Relaxed structures from a DFT study of As on Si's site at the Si core of the 90° Shockley partial in SiC (F-43m)

They can include metastable forms and reference structures, such as a clean host or a free molecule. Learned potentials proposed many of the starting structures, and made any amorphous part.

The defect in the dipole's cell (AsC288Si287, charge +1), relaxed in r2SCAN:
576
Lattice="15.0888 -15.1411 0.0158 16.9147 15.1411 -0.0209 0 0 12.3218" pbc="T T T"
Si 17.45 -12.284 0.011
C 12.054 -10.414 0.01
Si 13.835 -9.778 0.009
C 8.443 -7.88 0.017
C 13.824 -7.883 0.007
Si 15.607 -7.253 0.006
C 15.646 -5.364 0.006
C 20.928 -5.38 0.006
Si 22.701 -4.783 0.022
Si 6.6 -4.698 0.011
Si 17.432 -4.733 0.003
C 22.753 -2.9 0.024
C 27.845 -2.916 0.007
C 6.523 -2.802 0.006
C 12.196 -2.824 0
C 17.54 -2.845 0.001
Si 2.871 -2.199 0.011
Si 14.036 -2.199 0.002
C 2.612 -0.31 0.033
C 14.295 -0.314 0.004
Si 0.805 0.32 0.004
Si 6.042 0.325 0.018
C 16.279 2.211 -0.002
C 27.267 2.159 0.005
Si 18.082 2.843 -0.006
Si 29.042 2.83 -0.007
Si 12.833 2.898 0
C 18.154 4.734 0
C 23.549 4.684 0.028
C 12.868 4.764 0.005
Si 25.351 5.331 0.004
Si 14.634 5.379 0.002
Si 19.951 5.355 0.005
C 9.34 7.247 -0.003
C 14.636 7.255 0.005
C 19.966 7.254 0.002
Si 11.11 7.858 0.019
Si 16.402 7.888 -0.001
Si 21.756 7.887 0.007
C 11.082 9.716 0.047
C 16.362 9.775 -0.004
C 21.73 9.79 -0.004
Si 12.829 10.357 0.005
Si 18.126 10.408 -0.007
C 18.029 12.298 -0.015
Si 14.47 12.908 -0.018
Si 10.924 0.493 0.137
Si 23.544 2.757 0.065
Si 24.523 -2.322 0.17
C 25.056 -0.499 0.606
Si 8.829 0.47 1.167
C 26.59 -0.493 1.316
C 9.409 -2.73 1.449
C 13.051 -12.935 1.546
C 14.738 -10.406 1.548
C 20.03 -10.366 1.531
Si 16.502 -9.77 1.548
C 11.13 -7.885 1.547
C 16.492 -7.885 1.545
C 21.777 -7.877 1.537
Si 12.93 -7.254 1.548
Si 18.259 -7.248 1.544
C 12.967 -5.352 1.548
C 18.293 -5.369 1.543
C 7.55 -5.296 1.547
Si 20.067 -4.75 1.545
Si 9.367 -4.664 1.508
Si 14.773 -4.73 1.546
C 20.151 -2.868 1.54
C 14.88 -2.837 1.548
Si 11.342 -2.155 1.527
Si 16.698 -2.204 1.54
C 22.172 -0.381 1.489
C 16.938 -0.318 1.526
Si 18.763 0.312 1.498
Si 30.17 0.312 1.511
C 3.257 2.226 1.532
C 13.649 2.219 1.541
C 18.961 2.2 1.528
C 8.467 2.301 1.494
Si 20.796 2.805 1.533
Si 4.961 2.911 1.54
Si 15.43 2.85 1.541
Si 10.23 2.952 1.531
C 15.496 4.737 1.542
C 20.847 4.71 1.543
C 26.244 4.668 1.539
C 10.221 4.795 1.538
Si 6.683 5.42 1.531
Si 11.998 5.385 1.545
Si 17.277 5.369 1.541
C 17.29 7.259 1.54
C 22.667 7.253 1.549
Si 13.751 7.875 1.547
Si 19.071 7.89 1.54
C 13.713 9.75 1.548
C 19.04 9.787 1.536
Si 15.463 10.396 1.536
Si 20.819 10.428 1.536
C 15.369 12.281 1.523
Si 17.107 12.929 1.524
C 16.885 14.821 1.519
Si 14.81 -12.295 1.55
Si 11.13 -9.803 1.552
Si 23.549 -7.287 1.553
Si 7.545 -7.232 1.559
C 23.543 -5.444 1.559
Si 25.293 -4.835 1.625
C 3.823 -2.814 1.556
Si 21.925 -2.27 1.553
Si 26.965 -2.328 1.555
Si 5.606 -2.153 1.571
C 5.331 -0.26 1.616
C 11.76 -0.3 1.591
Si 3.472 0.337 1.565
Si 13.506 0.327 1.56
Si 26.268 2.728 1.552
Si 22.654 5.329 1.567
C 11.989 7.244 1.556
C 25.263 -2.994 1.715
C 24.384 2.109 1.656
Si 23.92 0.234 1.869
C 9.094 -0.278 2.897
Si 8.599 -2.11 3.024
C 29.277 -0.336 3.011
Si 21.342 0.27 3.019
Si 27.4 0.266 2.963
Si 7.568 2.953 3.042
C 7.581 4.802 3.043
C 15.713 -12.927 3.089
Si 17.458 -12.286 3.096
C 12.05 -10.421 3.088
C 17.394 -10.403 3.087
Si 13.832 -9.782 3.088
Si 19.143 -9.756 3.087
C 8.442 -7.883 3.096
C 13.824 -7.887 3.086
C 19.132 -7.887 3.083
Si 15.607 -7.255 3.085
Si 20.893 -7.268 3.084
Si 10.236 -7.231 3.084
C 15.646 -5.366 3.084
C 20.904 -5.415 3.085
C 10.257 -5.301 3.071
Si 22.67 -4.843 3.092
Si 12.082 -4.705 3.087
Si 17.432 -4.734 3.083
Si 6.651 -4.641 3.094
C 22.677 -3.018 3.089
C 27.848 -2.903 3.102
C 12.165 -2.806 3.097
C 17.536 -2.848 3.08
C 6.645 -2.669 3.093
Si 2.864 -2.201 3.09
Si 14.027 -2.192 3.091
Si 19.327 -2.222 3.077
C 2.621 -0.308 3.088
C 14.299 -0.308 3.112
C 19.548 -0.335 3.056
Si 0.818 0.321 3.071
Si 10.871 0.342 3.094
Si 16.108 0.323 3.086
C 11.016 2.235 3.062
C 16.286 2.211 3.078
C 21.659 2.157 3.096
C 27.243 2.164 3.064
C 5.821 2.35 3.07
Si 18.089 2.841 3.073
Si 29.031 2.82 3.06
Si 12.797 2.855 3.078
C 12.847 4.735 3.084
C 18.16 4.735 3.078
C 23.546 4.682 3.128
Si 25.352 5.328 3.086
Si 9.346 5.404 3.077
Si 14.622 5.364 3.082
Si 19.958 5.358 3.082
C 14.629 7.245 3.085
C 9.339 7.253 3.082
C 19.977 7.265 3.08
Si 11.11 7.85 3.103
Si 16.397 7.883 3.081
Si 21.771 7.904 3.085
C 11.091 9.7 3.129
C 16.359 9.77 3.076
C 21.762 9.829 3.076
Si 12.827 10.36 3.094
Si 18.123 10.405 3.074
C 18.024 12.295 3.064
Si 14.464 12.917 3.056
Si 6.011 0.495 3.218
Si 23.533 2.758 3.185
Si 24.357 -2.346 3.267
C 23.845 -0.513 3.732
Si 8.105 0.506 4.252
C 22.305 -0.501 4.404
C 26.733 -0.38 4.548
C 13.037 -12.938 4.622
Si 14.805 -12.301 4.628
C 14.734 -10.41 4.629
C 20.029 -10.364 4.631
Si 11.149 -9.781 4.629
Si 16.5 -9.773 4.628
C 11.14 -7.872 4.623
C 16.489 -7.888 4.626
C 21.778 -7.879 4.621
Si 18.257 -7.253 4.624
Si 23.548 -7.28 4.639
Si 7.543 -7.233 4.637
Si 12.935 -7.249 4.625
C 12.972 -5.352 4.622
C 18.288 -5.376 4.624
C 23.545 -5.428 4.644
C 7.549 -5.301 4.633
Si 20.06 -4.764 4.623
Si 9.364 -4.666 4.623
Si 14.776 -4.73 4.624
C 20.136 -2.892 4.621
C 3.806 -2.832 4.624
C 14.887 -2.841 4.624
C 9.402 -2.735 4.62
Si 21.907 -2.327 4.611
Si 26.959 -2.271 4.632
Si 16.7 -2.204 4.621
Si 5.573 -2.149 4.63
C 16.941 -0.319 4.621
Si 3.414 0.333 4.647
Si 13.441 0.339 4.648
Si 18.744 0.315 4.603
Si 30.15 0.309 4.57
C 3.252 2.228 4.622
C 13.637 2.221 4.621
C 18.95 2.205 4.617
C 8.441 2.318 4.551
Si 15.427 2.847 4.617
Si 20.777 2.82 4.621
Si 26.338 2.808 4.637
Si 4.972 2.91 4.625
Si 10.198 2.903 4.601
C 15.494 4.734 4.621
C 20.84 4.721 4.627
C 26.279 4.712 4.622
C 10.216 4.767 4.609
Si 22.648 5.341 4.649
Si 6.695 5.405 4.599
Si 11.987 5.372 4.627
Si 17.276 5.365 4.619
C 11.987 7.236 4.638
C 17.289 7.256 4.62
C 22.664 7.26 4.63
Si 13.749 7.868 4.627
Si 19.07 7.886 4.62
C 13.716 9.742 4.627
C 19.036 9.78 4.613
Si 15.462 10.397 4.615
Si 20.814 10.42 4.614
C 15.368 12.286 4.602
Si 17.108 12.931 4.602
C 16.887 14.824 4.584
Si 25.302 -4.824 4.684
C 25.278 -2.974 4.74
Si 11.297 -2.157 4.652
C 5.161 -0.283 4.683
C 11.577 -0.27 4.696
C 24.557 2.143 4.741
Si 24.988 0.26 4.954
C 7.824 -0.285 5.96
Si 21.515 0.261 6.048
Si 8.319 -2.142 6.093
C 19.635 -0.338 6.103
C 29.36 -0.339 6.126
Si 27.566 0.264 6.081
C 21.691 2.158 6.138
C 5.874 2.255 6.145
Si 7.586 2.935 6.102
C 7.58 4.789 6.128
Si 9.346 5.39 6.147
C 18.029 12.298 6.146
Si 14.469 12.908 6.143
C 15.707 -12.927 6.17
Si 17.453 -12.285 6.172
C 12.054 -10.414 6.171
C 17.394 -10.398 6.168
Si 13.835 -9.778 6.17
Si 19.144 -9.741 6.163
C 8.443 -7.88 6.177
C 13.824 -7.883 6.167
C 19.137 -7.869 6.164
Si 15.607 -7.254 6.167
Si 20.905 -7.251 6.162
Si 10.241 -7.241 6.164
C 15.646 -5.364 6.166
C 20.928 -5.381 6.167
C 10.272 -5.328 6.151
Si 22.701 -4.784 6.183
Si 6.6 -4.697 6.172
Si 12.091 -4.717 6.162
Si 17.432 -4.733 6.164
C 22.753 -2.9 6.184
C 27.845 -2.917 6.168
C 6.524 -2.804 6.167
C 12.196 -2.824 6.161
C 17.54 -2.845 6.162
Si 2.872 -2.198 6.172
Si 14.036 -2.199 6.163
Si 19.338 -2.219 6.153
C 2.613 -0.309 6.193
C 14.296 -0.315 6.165
Si 0.806 0.321 6.165
Si 16.096 0.323 6.152
Si 6.048 0.358 6.178
C 16.279 2.211 6.159
C 27.267 2.159 6.166
C 11.073 2.345 6.153
Si 18.082 2.843 6.155
Si 23.544 2.757 6.226
Si 29.042 2.83 6.154
Si 12.828 2.899 6.16
C 18.154 4.734 6.161
C 23.549 4.683 6.189
C 12.868 4.764 6.166
Si 25.351 5.332 6.165
Si 14.632 5.379 6.163
Si 19.951 5.355 6.165
C 9.34 7.242 6.158
C 14.636 7.255 6.166
C 19.966 7.254 6.163
Si 11.106 7.854 6.18
Si 16.401 7.888 6.16
Si 21.756 7.887 6.167
C 11.081 9.715 6.208
C 16.362 9.775 6.156
C 21.73 9.79 6.157
Si 12.828 10.356 6.166
Si 18.126 10.408 6.154
Si 24.523 -2.322 6.331
Si 10.918 0.499 6.299
C 25.056 -0.499 6.767
Si 8.817 0.501 7.322
C 26.59 -0.493 7.477
C 9.41 -2.732 7.608
C 22.172 -0.381 7.65
C 8.452 2.317 7.625
C 13.051 -12.935 7.707
Si 14.811 -12.295 7.711
C 14.737 -10.406 7.71
C 20.031 -10.368 7.691
Si 11.13 -9.803 7.713
Si 16.503 -9.77 7.708
C 11.13 -7.885 7.708
C 16.491 -7.885 7.706
C 21.776 -7.881 7.698
Si 12.93 -7.254 7.709
Si 23.547 -7.29 7.709
Si 7.545 -7.232 7.72
Si 18.26 -7.248 7.704
C 12.967 -5.352 7.708
C 18.293 -5.369 7.704
C 23.543 -5.445 7.719
C 7.55 -5.297 7.708
Si 20.067 -4.751 7.705
Si 9.367 -4.664 7.668
Si 14.772 -4.73 7.707
C 20.151 -2.868 7.7
C 3.823 -2.813 7.716
C 14.88 -2.837 7.709
Si 21.925 -2.27 7.714
Si 26.965 -2.328 7.715
Si 11.341 -2.154 7.687
Si 16.698 -2.204 7.7
Si 5.607 -2.148 7.728
C 11.758 -0.3 7.75
C 16.938 -0.318 7.687
Si 3.475 0.341 7.724
Si 13.504 0.327 7.72
Si 18.763 0.312 7.659
Si 30.171 0.312 7.672
C 3.259 2.228 7.694
C 13.649 2.219 7.7
C 18.961 2.2 7.689
Si 26.268 2.728 7.713
Si 20.796 2.805 7.694
Si 4.977 2.904 7.673
Si 10.205 2.949 7.682
Si 15.429 2.85 7.701
C 15.496 4.737 7.703
C 20.847 4.71 7.703
C 26.244 4.668 7.7
C 10.221 4.795 7.699
Si 22.654 5.329 7.728
Si 6.694 5.407 7.663
Si 11.993 5.383 7.704
Si 17.277 5.369 7.701
C 11.989 7.244 7.717
C 17.29 7.259 7.701
C 22.667 7.253 7.71
Si 13.749 7.874 7.707
Si 19.071 7.891 7.701
C 13.713 9.75 7.709
C 19.04 9.787 7.697
Si 15.462 10.396 7.697
Si 20.819 10.429 7.696
C 15.369 12.281 7.684
Si 17.107 12.929 7.684
C 16.885 14.821 7.679
Si 25.293 -4.836 7.785
C 5.334 -0.258 7.774
C 24.384 2.108 7.817
C 25.263 -2.994 7.876
Si 23.921 0.234 8.03
C 9.095 -0.278 9.05
Si 27.4 0.266 9.124
Si 7.57 2.954 9.148
C 15.713 -12.927 9.25
C 12.05 -10.421 9.25
C 17.394 -10.403 9.248
Si 13.832 -9.782 9.248
Si 19.143 -9.756 9.237
C 13.824 -7.887 9.247
C 19.132 -7.887 9.244
Si 15.607 -7.255 9.246
Si 20.893 -7.268 9.237
Si 10.236 -7.232 9.245
C 15.646 -5.366 9.245
C 20.904 -5.415 9.245
C 10.257 -5.302 9.232
Si 12.082 -4.705 9.248
Si 17.432 -4.734 9.244
C 22.677 -3.018 9.25
C 17.536 -2.848 9.241
Si 2.863 -2.201 9.248
Si 19.327 -2.222 9.238
Si 8.6 -2.112 9.18
C 2.621 -0.308 9.247
C 19.548 -0.335 9.217
C 29.277 -0.336 9.171
Si 0.818 0.321 9.231
Si 16.108 0.323 9.246
Si 21.342 0.27 9.179
C 11.018 2.235 9.216
C 16.286 2.211 9.239
C 27.243 2.164 9.225
C 5.824 2.349 9.229
Si 18.089 2.841 9.234
Si 29.031 2.82 9.221
Si 12.798 2.855 9.234
C 12.848 4.735 9.243
C 18.16 4.735 9.239
C 7.581 4.802 9.202
Si 25.352 5.328 9.247
Si 9.346 5.404 9.23
Si 14.623 5.364 9.242
Si 19.958 5.358 9.243
C 14.629 7.245 9.245
C 9.339 7.253 9.243
C 19.977 7.264 9.241
Si 16.397 7.883 9.241
Si 21.771 7.904 9.246
C 16.359 9.77 9.237
C 21.762 9.829 9.236
Si 18.123 10.405 9.234
C 18.024 12.295 9.225
Si 14.464 12.917 9.216
Si 17.457 -12.286 9.25
C 8.442 -7.883 9.257
Si 22.67 -4.843 9.252
Si 6.651 -4.642 9.254
C 27.848 -2.903 9.263
C 12.165 -2.806 9.257
C 6.645 -2.669 9.252
Si 14.027 -2.192 9.252
C 14.298 -0.308 9.272
Si 10.87 0.343 9.251
C 21.659 2.157 9.257
Si 23.533 2.758 9.346
C 23.546 4.682 9.289
Si 11.11 7.85 9.262
C 11.091 9.7 9.29
Si 12.827 10.36 9.255
Si 24.357 -2.346 9.428
Si 6.006 0.494 9.373
C 23.845 -0.513 9.893
Si 8.097 0.482 10.399
C 22.305 -0.501 10.565
C 26.733 -0.38 10.709
Si 30.15 0.309 10.731
C 8.462 2.308 10.678
Si 6.685 5.419 10.731
C 16.887 14.824 10.745
C 13.037 -12.938 10.783
Si 14.804 -12.3 10.788
C 14.734 -10.41 10.79
C 20.029 -10.363 10.791
Si 11.149 -9.781 10.79
Si 16.5 -9.773 10.788
C 11.14 -7.872 10.784
C 16.489 -7.888 10.787
C 21.778 -7.875 10.782
Si 18.256 -7.253 10.783
Si 23.549 -7.277 10.795
Si 7.543 -7.234 10.798
Si 12.935 -7.249 10.786
C 12.972 -5.352 10.783
C 18.288 -5.376 10.785
C 23.545 -5.427 10.805
C 7.549 -5.3 10.794
Si 20.06 -4.764 10.783
Si 25.302 -4.823 10.844
Si 9.364 -4.667 10.784
Si 14.776 -4.73 10.785
C 20.136 -2.892 10.782
C 3.805 -2.833 10.784
C 14.887 -2.841 10.785
C 9.402 -2.734 10.78
Si 21.907 -2.327 10.772
Si 26.959 -2.271 10.793
Si 5.571 -2.155 10.786
Si 11.298 -2.157 10.812
Si 16.7 -2.204 10.782
C 5.157 -0.285 10.84
C 16.941 -0.319 10.782
Si 3.41 0.329 10.807
Si 13.443 0.338 10.808
Si 18.744 0.315 10.764
C 3.25 2.226 10.784
C 13.637 2.221 10.781
C 18.949 2.205 10.778
Si 15.427 2.847 10.778
Si 20.777 2.82 10.782
Si 26.338 2.808 10.798
Si 4.956 2.916 10.759
Si 10.227 2.907 10.753
C 15.494 4.735 10.782
C 20.84 4.721 10.788
C 26.279 4.713 10.783
C 10.217 4.767 10.769
Si 22.648 5.341 10.81
Si 11.993 5.374 10.785
Si 17.277 5.365 10.78
C 11.987 7.236 10.799
C 17.289 7.255 10.78
C 22.664 7.26 10.791
Si 13.75 7.869 10.787
Si 19.07 7.885 10.781
C 13.716 9.742 10.788
C 19.036 9.78 10.774
Si 15.462 10.397 10.776
Si 20.813 10.418 10.774
C 15.368 12.286 10.763
Si 17.108 12.931 10.762
C 25.278 -2.973 10.901
C 11.577 -0.27 10.854
C 24.557 2.143 10.902
Si 24.988 0.26 11.115
C 7.821 -0.279 12.121
Si 21.515 0.261 12.209
Si 27.566 0.264 12.242
C 15.707 -12.927 12.331
C 17.394 -10.398 12.329
Si 19.141 -9.738 12.324
C 19.137 -7.869 12.325
Si 10.241 -7.241 12.325
Si 20.903 -7.248 12.322
C 10.272 -5.327 12.312
Si 12.091 -4.717 12.323
Si 19.338 -2.219 12.314
Si 8.32 -2.149 12.254
C 19.635 -0.338 12.263
C 29.36 -0.339 12.287
Si 16.097 0.323 12.313
C 5.845 2.244 12.305
C 21.691 2.158 12.299
C 11.072 2.342 12.315
As 7.593 2.939 12.26
C 7.581 4.832 12.288
Si 9.374 5.406 12.308
